Calculated properties

- Y4N2STe2 (space group C2/m): GLLB-SC reciprocal of the direction-averaged inverse hole effective mass 0.425 m_0